Calculated properties

Task: estimate the LDA result for Sn7Ge3Si4 (No. 8).
Answer: electronic density of states near the Fermi level (within about 0.4 eV) 0.183 states/eV per atom

Q: What does HSE06 give for an atomically thin sheet of tantalum carbosulfide?
A: The electronic density of states near the Fermi level (within about 0.4 eV) is 0.221 states/eV per atom.

Q: What does HSE06 give for a neutral missing Ca atom (V(Ca)) (site 2 of 2) in Ca4LaSe5 (No. 139) (supercell size: 30 atoms)?
A: The electronic density of states near the Fermi level (within about 0.4 eV) is 0.055 states/eV per atom.

Task: estimate the r²SCAN result for Hf4Si3Ge (No. 221).
Answer: electronic density of states near the Fermi level (within about 0.4 eV) 0.238 states/eV per atom and E_mix (ref. HfSi and HfGe, both Fm-3m) 1.254 meV per atom